DFT results

| Formula | Space group | System | Method | Remark | Result |
|---|---|---|---|---|---|
| cubic BaSrGaNbO6 | F-43m | 1:1 superlattice | N12 | doubtful | harmonic mean of the directional hole effective masses 1.306 m_e |
| monoclinic USbAsO6 | C2/m | 2:2 superlattice | HSE06+D3(BJ) | - | harmonic mean of the directional hole effective masses 1.098 m_e |
| NbSe2H | R3m | - | SCAN+rVV10 | - | harmonic mean of the directional hole effective masses 1.043 m_e |
| CaSnO3 | Cmcm | - | PBEsol | doubtful | harmonic mean of the directional hole effective masses 1.201 m_e |
| tetragonal LiBa2CuO4 | P4/mmm | - | r2SCAN | doubtful | harmonic mean of the directional hole effective masses 1.163 m_e |
| monoclinic PNBrCl | Cm | 1:1 superlattice | MS1 | doubtful | harmonic mean of the directional hole effective masses 2.841 m_e |
| monoclinic Cs2CeI5Br | Cm | - | PBEsol | doubtful | harmonic mean of the directional hole effective masses 0.989 m_e |
| monoclinic Ba2SrMgSe2S2 | Pm | 1:1 superlattice | GLLB-SC | - | harmonic mean of the directional hole effective masses 0.633 m_e |
| hexagonal ordered K0.5Na0.5YbSe2 | P-6m2 | 1:1 superlattice | revTPSS | - | harmonic mean of the directional hole effective masses 0.473 m_e |
| tetragonal ordered ZnSe0.5S0.5 | P-4m2 | 1:1 superlattice | TM | - | harmonic mean of the directional hole effective masses 0.332 m_e |
| Na2Cu2BrClI2 | P3m1 | 1 + 1 superlattice | r2SCAN | - | harmonic mean of the directional hole effective masses 0.747 m_e |
| α-PtO2 | P-3m1 | - | EV93 | - | harmonic mean of the directional hole effective masses 2.454 m_e |
| trigonal K6OS2 | P-3m1 | - | AM05 | - | harmonic mean of the directional hole effective masses 1.644 m_e |
| CsRbMgCdSb2 | Pmm2 | 1 + 1 superlattice | EV93 | - | harmonic mean of the directional hole effective masses 0.444 m_e |
| orthorhombic SnPbSb2O4ICl | Amm2 | 1:1 superlattice | PBEsol | doubtful: it relaxed to a cell whose proportions differ from the given one's by over 8% | harmonic mean of the directional hole effective masses 1.027 m_e; G_VRH 22.93 GPa; isotropic Young's modulus in the Voigt–Reuss–Hill (VRH) scheme 57.46 GPa; highest phonon frequency at q = 0 for the cell used in the calculation 528.1 cm^-1; Poisson's ratio (Hill) 0.253; longitudinal sound speed in the polycrystalline material 3.227 km/s |
| triclinic ordered KIn0.5Ga0.5S2 | P1 | 2:2 superlattice | PBEsol | doubtful: the cells may differ in a second way, such as a distortion that only some of them made, so their differences needn't come from the stated change | harmonic mean of the directional hole effective masses 0.956 m_e |
| orthorhombic CsAg2IBrCl | Amm2 | 1:1 superlattice | PBEsol | - | harmonic mean of the directional hole effective masses 1.012 m_e |
| monoclinic CdHgMg4S2Te3Se | Cm | 1:1 superlattice | TASK | - | harmonic mean of the directional hole effective masses 0.398 m_e |
| Y4C2SeS | R3m | 2 + 2 superlattice | r2SCAN | doubtful | harmonic mean of the directional hole effective masses 0.717 m_e |
| SrY2Se2S2 | P2 | 2 + 2 superlattice | PBEsol | - | harmonic mean of the directional hole effective masses 0.573 m_e |
| orthorhombic MgGeSbAs | I212121 | 1:1 superlattice | GLLB-SC | - | harmonic mean of the directional hole effective masses 0.174 m_e |
| monoclinic Sn3Pb3Se2Te4 | Pm | - | BEEF-vdW | doubtful | harmonic mean of the directional hole effective masses 0.136 m_e |
| rhombohedral CdZn5Se6 | R3 | - | GLLB-SC | - | harmonic mean of the directional hole effective masses 0.327 m_e |
| monoclinic BiSbTe2Se2 | Cm | 1:1 superlattice | WC | doubtful: the gap is so narrow that the bands may be inverted | harmonic mean of the directional hole effective masses 0.128 m_e |
| trigonal ordered GaTe0.25Se0.25S0.5 | P3m1 | 2:2 superlattice | r²SCAN+D3(BJ) | - | harmonic mean of the directional hole effective masses 0.276 m_e |
| MgZnS2 | P3m1 | 1 + 1 superlattice | HISS | - | harmonic mean of the directional hole effective masses 0.544 m_e; G_VRH 27.14 GPa; isotropic Young's modulus in the Voigt–Reuss–Hill (VRH) scheme 72.13 GPa; Poisson's ratio (Hill) 0.329; longitudinal sound speed in the polycrystalline material 5.923 km/s; polycrystalline transverse sound velocity 2.991 km/s |
| RbKAuP | Ama2 | - | HSE06 | doubtful: two programs disagree under PBEsol | harmonic mean of the directional hole effective masses 1.616 m_e |
| trigonal Ir2TeSeF2 | P3m1 | 1:1 superlattice | r²SCAN+D3(BJ) | - | harmonic mean of the directional hole effective masses 0.593 m_e |
| rhombohedral Ti2Ru3BiSb | R3m | 1:1 superlattice | PBEsol | doubtful: the gap is so narrow that the bands may be inverted | harmonic mean of the directional hole effective masses 0.625 m_e |
| tetragonal CaPbP2 | I-42d | - | r2SCAN | - | harmonic mean of the directional hole effective masses 0.505 m_e |
| Ag4Si2TeSSe4 | Cm | 1 + 1 superlattice | LDA | - | harmonic mean of the directional hole effective masses 0.698 m_e |
| cubic HfAuIn | F-43m | - | LDA | - | harmonic mean of the directional hole effective masses 0.538 m_e |